First-principles data

DFT-HSE06 predicts that Mn3OF5 in C2/m has a calculated band gap of 1.5 eV.

DFT-HSE06 predicts that Rh2O3(II)-type iron sesquioxide has a calculated band gap of 3.1 eV. In the lab, Fe2O3 (α) shows a band gap of 2.2 eV (n-type).

DFT-HSE06 gives RuYH4 in P21/c, monoclinic a calculated band gap of 0.0 eV.

r2SCAN+rVV10 gives NpAcRb2Se4 in P2/m, monoclinic a calculated band gap of 1.0 eV.

DFT-r2SCAN gives Sn4AgFe in I4/mcm, tetragonal a calculated band gap of 0.0 eV.

DFT-HSE06 predicts that HfHSBr in R3m, rhombohedral has a calculated band gap of 3.1 eV.

DFT-r2SCAN gives CuY2La in P4/mmm, tetragonal a calculated band gap of 0.0 eV.

DFT-r2SCAN gives AuAcSi in P63/mmc, hexagonal a calculated band gap of 0.0 eV.

DFT-HSE06 gives Ca3Fr4Cl10 in I4/mmm, tetragonal a calculated band gap of 6.3 eV.

DFT-HSE06 gives GaCsGeSe3 in Cmcm, orthorhombic a calculated band gap of 1.0 eV.

r2SCAN+rVV10 predicts that La8SbP3Te4 in R-3m, rhombohedral has a calculated band gap of 0.0 eV.

DFT-HSE06 predicts that Cd2SiTe4 in I-42m, tetragonal has a calculated band gap of 2.4 eV.